DFT results

HSE06 hybrid DFT predicts that In vacancy with 2 added H atoms near the amorphous Al₂O₃/amorphous In₃GaZn₂O₈ interface (2.3 angstroms inside the In₃GaZn₂O₈ (amorphous) from interface 1) (remark: one site in one model; includes a wider rearrangement of the stack; not checked against measurements) has a binding energy (positive if bound) relative to 2 separate atoms of interstitial H 5.3 Å into the amorphous In3GaZn2O8 (Fermi level at the VBM of amorphous In3GaZn2O8) of -2.32 eV and a binding energy (positive if bound) relative to 2 separate atoms of interstitial H 5.3 Å into the amorphous In3GaZn2O8 (Fermi level at the CBM of amorphous In3GaZn2O8) of 1.30 eV.